DFT results

When gaseous GeMe2(NH2) (name: amidodimethylgermanium) is calculated with ωB97M-V//ωB97X-D3(BJ), the proportion of Ge 4p character in the vertically ionised molecular orbital is 48 %, the proportion of N 2p character in the vertically ionised molecular orbital is 17 %, the proportion of Ge 4s character in the vertically ionised molecular orbital is 14 %, the proportion of C 2p character in the vertically ionised molecular orbital is 10 %, the proportion of H 1s character in the vertically ionised molecular orbital is 6 % and the weight of the vertical-ionisation hole orbital outside the span of the occupied free-atom shells is 4 %. We ran ωB97M-V//ωB97X-D3(BJ) on gaseous GeMeBr2 (name: dibromo(methyl)germanium) and found that its proportion of Ge 4p character in the vertically ionised molecular orbital is 36 %, its proportion of Br 4p character in the vertically ionised molecular orbital is 31 %, its proportion of Ge 4s character in the vertically ionised molecular orbital is 17 %, its proportion of C 2p character in the vertically ionised molecular orbital is 9 % and its hole-orbital RMS radius (vertical ionisation) is 2.0 Å. We ran ωB97M-V//ωB97X-D3(BJ) on gaseous Ge2H6 (name: digermane) and found that its proportion of Ge 4p character in the vertically ionised molecular orbital is 70 %, its proportion of H 1s character in the vertically ionised molecular orbital is 24 %, its weight of the vertical-ionisation hole orbital outside the span of the occupied free-atom shells is 5 % and its hole-orbital RMS radius (vertical ionisation) is 1.9 Å. When gaseous GeHEt (name: ethylhydridogermanium) is calculated with ωB97M-V//ωB97X-D3(BJ), the proportion of Ge 4p character in the vertically ionised molecular orbital is 50 %, the proportion of C 2p character in the vertically ionised molecular orbital is 18 %, the proportion of Ge 4s character in the vertically ionised molecular orbital is 17 %, the proportion of H 1s character in the vertically ionised molecular orbital is 11 % and the hole-orbital RMS radius (vertical ionisation) is 1.8 Å. We ran ωB97M-V//ωB97X-D3(BJ) on gaseous GeMe(OMe)2 (name: dimethoxo(methyl)germanium) and found that its proportion of Ge 4p character in the vertically ionised molecular orbital is 37 %, its proportion of O 2p character in the vertically ionised molecular orbital is 24 %, its proportion of Ge 4s character in the vertically ionised molecular orbital is 18 %, its proportion of C 2p character in the vertically ionised molecular orbital is 10 %, its proportion of H 1s character in the vertically ionised molecular orbital is 4 % and its weight of the vertical-ionisation hole orbital outside the span of the occupied free-atom shells is 5 %. We ran ωB97M-V//ωB97X-D3(BJ) on gaseous Al(GeH3)Cl2 (name: dichloro(germyl)aluminium) and found that its proportion of Ge 4p character in the vertically ionised molecular orbital is 42 %, its proportion of Cl 3p character in the vertically ionised molecular orbital is 29 %, its proportion of H 1s character in the vertically ionised molecular orbital is 10 %, its proportion of Al 3s character in the vertically ionised molecular orbital is 7 %, its proportion of Al 3p character in the vertically ionised molecular orbital is 5 % and its weight of the vertical-ionisation hole orbital outside the span of the occupied free-atom shells is 6 %. When gaseous GeMe2Et (name: ethyldimethylgermanium) is calculated with ωB97M-V//ωB97X-D3(BJ), the proportion of Ge 4p character in the vertically ionised molecular orbital is 64 %, the proportion of C 2p character in the vertically ionised molecular orbital is 11 %, the proportion of Ge 4s character in the vertically ionised molecular orbital is 11 %, the proportion of H 1s character in the vertically ionised molecular orbital is 10 % and the hole-orbital RMS radius (vertical ionisation) is 1.8 Å. When gaseous GeMe2(OMe) (name: methoxodimethylgermanium) is calculated with ωB97M-V//ωB97X-D3(BJ), the proportion of Ge 4p character in the vertically ionised molecular orbital is 49 %, the proportion of Ge 4s character in the vertically ionised molecular orbital is 14 %, the proportion of C 2p character in the vertically ionised molecular orbital is 12 %, the proportion of O 2p character in the vertically ionised molecular orbital is 12 %, the proportion of H 1s character in the vertically ionised molecular orbital is 7 % and the hole-orbital RMS radius (vertical ionisation) is 1.8 Å.